unsupported (111) nanosheet comprising 6 cationic layers of m-HfO2 (P21/c), bare; one-shot HSE06 on r²SCAN+rVV10 orbitals and geometries (remark: not checked against measurements; the k-mesh can miss a band edge); energy from the valence band maximum to the vacuum level (average of both surfaces): 7.93 eV; χ (mean of both faces): 2.24 eV; calculated energy band gap (counting any surface states): 5.69 eV
the gas-phase reaction AgCl(CNMe) → AgCl + CNMe, CNMe: methyl isocyanide; a collision-limit estimate on ωB97M-V//PBE0-D3(BJ) (remark: not checked against measurements); upper limit of log10 k∞ (k∞ in s⁻¹) at 200 °C: 1.6; upper limit of log10 k∞ (k∞ in s⁻¹) at 300 °C: 4.4; upper limit of log10 k∞ (k∞ in s⁻¹) at 400 °C: 6.3
Ru(0001) (clean surface), ordered monolayer of the phosphonic acid C6H7O3P (R-PO(OH)2 → RPO3H* + ½ H2, R = phenyl), 4.54 molecules per nm², 2 per cell; BEEF-vdW on rev-vdW-DF2 geometries (remark: this kind of calculation missed its lab check; such changes were mostly too negative); work function difference (coated minus uncoated): -2.58 eV
CH3CH2C adsorbed on the Si-terminated (112) surface of tetragonal MoSi2; rev-vdW-DF2; net atoms-in-molecules (AIM) charge of the adsorbate: -1.59 e; work function change upon adsorption at one adsorbate per 1.24 nm²: -0.22 eV; highest-frequency harmonic mode of the adsorbate: 3005 cm-1
low-density amorphous InGaZnO4 (5.53 g/cm³), O atom (bonded to 2 In, 1 Ga and 1 Zn; 2.66 Å from the defect) at an O vacancy (charge 0; the missing O was bonded to 1 In, 1 Ga and 2 Zn; nearest metals In at 1.9 Å, Zn at 2.0 Å, Zn at 2.2 Å, Ga at 2.3 Å and Zn at 3.6 Å); HSE06 on r²SCAN geometries (remark: such values missed their lab check; a learned potential made the glass); C_Q(¹⁷O): 3.97 MHz
reaction CH2CHCHCO* + O* → CHCHCHCO* + OH* on the Rh(111) surface; optB88-vdW//rev-vdW-DF2 (remark: not checked against measurements); energy change of the surface reaction, each species adsorbed on its own: 0.44 eV
α-cristobalite SiO2 cut along the (101) plane and hydroxylated to 4.9 Q³ Si–OH groups per nm², etch step (*NH)(*O)2SiF + H2O(g) → (*NH)(*O)SiF(OH) + *OH (H2O breaking the Si-O back bond; NH in place of one of the site's O neighbours), 1.63 nm² cell; r²SCAN+rVV10; shift in the cell's outward dipole moment in the adsorbed-product state, referenced to the surface before the step: 0.10 e Å
clean TiN(100) surface, reaction Et2S → C2H5S* + C2H5* (Et2S = diethyl sulfide), 1.16 nm² cell, gas at 10 Pa; transition-state theory on rev-vdW-DF2//r²SCAN+rVV10 (remark: this method missed its lab check on sticking probabilities; the product can fall back, so it assumes a further step that takes 1 s); lg(r_net / s⁻¹) per site, competing pathways excluded, T = 150 °C: -1.0; lg(r_net / s⁻¹) per site, competing pathways excluded, T = 250 °C: -0.8; lg(r_net / s⁻¹) per site, competing pathways excluded, T = 350 °C: -2.4; lg(r_net / s⁻¹) per site, competing pathways excluded, T = 450 °C: -3.7
TiN(001)/amorphous Ta2O5/TiN(001) with an excess of 5.2 O atoms nm⁻², O atom (bonded to 3 Ta at 1.98 to 2.18 Å; 4.8 Å into the amorphous Ta2O5 from the electrode's outer plane) in a stack; PBEsol ΔSCF on r²SCAN geometries (remark: atoms' shifts narrowly missed their lab check; one small model of the interface; the oxide's binding energies are probably too high); O 1s BE (vs. EF, calibrated to one measured line): 530.65 eV
C (space group No. 227), H_{i}-V_{C} associate, charge -2, spin 1/2, about Cs symmetry, nucleus: C with 3 C at 1.48 to 1.51 Å, with the most spin, mean of 2 alike; HSE06; isotropic ¹³C hyperfine coupling constant: 195 MHz; anisotropic ¹³C HFC A_aniso (A∥ = A_iso + 2A_aniso): 41.5 MHz; net unpaired spin inside the atomic Voronoi polyhedron: 0.370 electrons; local s-channel spin population (PAW-sphere projection): 0.034 electrons; p contribution to the site's PAW-sphere spin magnetisation: 0.230 electrons
silicon (100)-(2×1) with a single chlorine on each dimer atom, etch step (*Ge)SiCl3 + Cl(g) → *Ge• + SiCl4(g) (Cl• breaking the last Si-Ge back bond, from the Si side; once the site has reacted with 2 Cl2; Ge in place of two of the site's Si neighbours), 1.18 nm² cell; HSE06-D3(BJ)//r²SCAN+rVV10 with a CCSD(T) cluster correction (remark: this method missed its lab check on barriers; includes the strain of a crowded layer; semilocal DFT tends to lower or remove radicals' barriers; without the halogen atom's spin-orbit coupling); ETS relative to the separated reactants: 0.46 eV
amorphous In-Ga-Zn oxide (In:Ga:Zn = 5:1:3), O atom (bonded to 1 In and 2 Ga; 2.95 Å from the defect) at an O vacancy (charge 0; the missing O was bonded to 2 In, 1 Ga and 1 Zn; nearest metals Ga at 1.8 Å, In at 2.1 Å, In at 2.1 Å, Zn at 2.5 Å and Ga at 3.5 Å); HSE06 on r²SCAN geometries (remark: such values missed their lab check; a learned potential made the glass); C_Q(¹⁷O): 5.79 MHz
surface reaction cyclo[CH(O)CHCHCHCHCH](ads) → cyclo[CCHCH(O)CHCHCH](ads) + H(ads) on Ir(111); RPBE//rev-vdW-DF2; energy barrier for the surface reaction from the adsorbed initial state: 1.09 eV
vapor-phase ligand metathesis of TaBr5 with AlH(CH3)2 giving TaHBr4 and Al(CH3)2Br; ωB97M-V//ωB97X-D3(BJ) (remark: not checked against measurements); enthalpy of reaction at 298 K: -63.9 kJ/mol; Gibbs free energy change for the reaction at 100 °C and 1 bar: -69.3 kJ/mol; Gibbs free energy change for the reaction at 200 °C and 1 bar: -70.7 kJ/mol; Gibbs free energy change for the reaction at 300 °C and 1 bar: -72.2 kJ/mol; Gibbs free energy change for the reaction at 400 °C and 1 bar: -73.6 kJ/mol
Ga2O3 with an amorphous structure, Ga atom (neighbours O at 1.88, 1.88, 1.96 and 2.34 Å; H at 1.55 Å; nearest metal Ga at 2.99 Å; 1.55 Å from the defect) at an O vacancy holding one H (charge 0; as H on metal; the missing O was bonded to 3 Ga; nearest metals Ga at 1.7 Å, Ga at 1.9 Å, Ga at 2.5 Å, Ga at 3.3 Å and Ga at 3.3 Å); LAK on r²SCAN geometries (remark: a learned potential made the glass; this form is never the stable one in HSE06); l = 0 component of the spin population in the atom's PAW augmentation sphere: 0.017 electrons; p spin population ρp inside the atom's PAW sphere: 0.017 electrons; l = 2 spin population in the atom's PAW augmentation sphere: 0.007 electrons
amorphous In-Ga-Zn oxide (In:Ga:Zn = 4:2:3), O atom (neighbours In at 2.10 Å (which has 6 O), In at 2.15 Å (5 O), In at 2.27 Å (6 O), In at 2.28 Å (5 O); 2.4 Å from the defect) at interstitial H (charge -1; as H on metal; nearest metals In at 1.8 Å, In at 2.0 Å, Ga at 2.1 Å, In at 2.6 Å and In at 3.5 Å); r²SCAN (remark: such values missed their lab check; a learned potential made the glass; usually not the lowest form at this charge); C_Q(¹⁷O): -1.35 MHz; ηQ: 0.87
BN (space group F-43m), Ge on B's site, charge +1, no free-carrier scattering, 1e20 defects/cm³; PBEsol (partly with r²SCAN force constants) + T-matrix and Boltzmann transport (remark: the same calculation in r2SCAN missed its lab check on dopants that give free carriers; the defect's scattering is probably a little low; from a small supercell, whose images affect the defect strongly); mean phonon-defect scattering rate τ⁻¹ at 3 THz from the force-constant perturbation VK alone: 0.034 ns⁻¹; mean phonon-defect scattering rate τ⁻¹ at 4 THz from the force-constant perturbation VK alone: 0.12 ns⁻¹; mean phonon-defect scattering rate τ⁻¹ at 6 THz from the force-constant perturbation VK alone: 0.72 ns⁻¹; mean phonon-defect scattering rate τ⁻¹ at 8 THz from the force-constant perturbation VK alone: 3.0 ns⁻¹; mean phonon-defect scattering rate τ⁻¹ at 12 THz from the force-constant perturbation VK alone: 34 ns⁻¹; mean phonon-defect scattering rate τ⁻¹ at 16 THz from the force-constant perturbation VK alone: 77 ns⁻¹
a free-standing (0001) film of 4 cation layers cut from hexagonal (P-3m1) La2O3, indexed on a 3.9 × 3.9 × 6.1 Å cell, 2×2 cell, with 5 H2O taken up on each face per 53 Å² cell; r²SCAN+rVV10 (remark: not checked against measurements; the film left that phase as it relaxed, and what it became depends on the search; the phase may yet survive in DFT); half the slab's total excess 2D stress along the 7.86 Å lattice vector (tensile positive): -1.52 N/m; surface excess stress per side of the slab, at right angles to the 7.86 Å cell axis (negative if compressive): -1.12 N/m; magnitude of the excess shear stress per face along the 7.86 Å cell edge: 0.02 N/m
Al(CH3CH(CH2)CH3)3Cl(ads) on aluminum-terminated γ-TiAl(110); rev-vdW-DF2; nearest surface Al distance from adsorbate Cl: 2.34 Å; longest Al-C bond length in the adsorbate: 2.04 Å; longest carbon-carbon bond length in the adsorbate: 1.55 Å; length of the Al–Cl bond in the adsorbed state: 2.40 Å
SiO2 on InGaZnO4 (both amorphous), In atom (bonded to 5 O at 2.09 to 2.20 Å; 0.9 Å into the amorphous InGaZnO4 from the interface) in a stack; HSE06 ΔSCF (remark: atoms' shifts narrowly missed their lab check; one small model of the interface); In 3d binding energy shift relative to the average inside the amorphous InGaZnO4: 0.98 eV
monoclinic (P21/c) ZrO2 with Sr on 3.12% of the cation sites and compensating vacancies on 1.56% of the O sites, clamped to the polar phase's (001) plane at +1% biaxial strain, in its own lowest orientation, one quasi-random Zr31SrO63 cell; r²SCAN+rVV10; volumetric mass density: 5.749 g/cm³; effective polar phonon wavenumber: 333 cm-1
gas-phase reaction SiI3OC(CH3)(CHC(CH3)(O)) → CH3C(O)CHCCH2 + SiI3OH; r²SCAN-D4//PBE0-D3(BJ) (remark: not checked against measurements); reaction enthalpy at 298 K: 141.4 kJ/mol
amorphous phase of In-Ga-Zn-O with 2:1:1 cation stoichiometry, Ga atom (bonded to 4 O; 3.70 Å from the defect) at interstitial H (charge -1; as H on metal; nearest metals Ga at 1.9 Å, In at 2.0 Å, Zn at 2.5 Å, In at 3.0 Å and In at 3.1 Å); r²SCAN (remark: such values missed their lab check; a learned potential made the glass; usually not the lowest form at this charge); nuclear quadrupole coupling constant C_Q of ⁷¹Ga: 15.6 MHz; ηQ: 0.64
the gas-phase dissociative electron attachment e⁻ + SnH2F2 → SnHF2 + H⁻; r²SCAN-D4//ωB97X-D3(BJ) (remark: not checked against measurements); thermodynamic threshold (T = 0 K): 2.25 eV